First-principles data

When interstitial Pt in amorphous Si3N4 (mean over sites) is calculated with HSE (remark: this method failed its lab check in oxides; a learned potential made the glass; only 2 of 6 sites gave a value), the effective correlation energy U (charge +2) is 0.69 eV.

We ran HSE on Bi replacing Zr in amorphous O-Zr (33.3 at.% Zr, balance O) (mean over sites) (remark: this method failed its lab check; a learned potential made the glass) and found that its effective correlation energy U (charge 0) is -0.37 eV and its effective correlation energy U (charge -1) is 3.20 eV.

We ran HSE on Ir replacing Ti in amorphous O-Ti (33.3 at.% Ti, balance O) (mean over sites) (remark: this method failed its lab check; a learned potential made the glass) and found that its effective correlation energy U (charge 0) is 0.36 eV, its effective correlation energy U (charge -1) is 1.16 eV and its effective correlation energy U (charge -2) is -0.01 eV.

When Se replacing O in amorphous O-La (40 at.% La, balance O) (mean over sites) is calculated with HSE (remark: this method failed its lab check; a learned potential made the glass), the effective correlation energy U (charge +1) is -1.10 eV.

We ran HSE on N on the O site in amorphous Si-N-O (40 at.% N and 20 at.% O, balance Si) (mean over sites) (remark: this method failed its lab check in oxides; a learned potential made the glass) and found that its effective correlation energy U (charge 0) is 0.78 eV.

When a native N interstitial in amorphous O-Si-N (36.4 at.% Si and 18.2 at.% N, balance O) (mean over sites) is calculated with HSE (remark: this method failed its lab check in oxides; a learned potential made the glass; HSE06 spreads holes too much in silica), the effective correlation energy U (charge 0) is 1.65 eV and the effective correlation energy U (charge -1) is 0.82 eV.

When a native O interstitial in amorphous O-Sc (40 at.% Sc, balance O) (mean over sites) is calculated with HSE (remark: this method failed its lab check; a learned potential made the glass), the effective correlation energy U (charge 0) is 1.48 eV and the effective correlation energy U (charge -1) is -0.95 eV.

We ran HSE on Mo replacing Hf in amorphous O-La-Hf (18.2 at.% La and 18.2 at.% Hf, balance O) (mean over sites) (remark: this method failed its lab check; a learned potential made the glass) and found that its effective correlation energy U (charge +1) is 0.76 eV and its effective correlation energy U (charge 0) is 0.60 eV.

We ran HSE on Re on Al's site in amorphous Al2O3 (mean over sites) (remark: this method failed its lab check; a learned potential made the glass) and found that its effective correlation energy U (charge +2) is 1.06 eV, its effective correlation energy U (charge +1) is 1.69 eV and its effective correlation energy U (charge 0) is 0.90 eV.

We ran HSE on Si replacing O in amorphous O-La-Al (20 at.% La and 20 at.% Al, balance O) (mean over sites) (remark: this method failed its lab check; a learned potential made the glass) and found that its effective correlation energy U (charge +1) is -0.56 eV, its effective correlation energy U (charge 0) is 0.87 eV and its effective correlation energy U (charge -1) is -0.65 eV.

We ran HSE on electrons trapped by the film itself in amorphous SiO2 (mean over sites) (remark: this method failed its lab check; a learned potential made the glass; HSE06 spreads holes too much in silica) and found that its effective correlation energy U (charge -1) is -0.98 eV.

We ran HSE on N replacing O in amorphous O-Hf (33.3 at.% Hf, balance O) (mean over sites) (remark: this method failed its lab check; a learned potential made the glass) and found that its effective correlation energy U (charge 0) is -0.25 eV.